MnFe2B [I-4, #82]
functional: DFT (r2SCAN)
formation energy from the elements: -0.10 eV per atom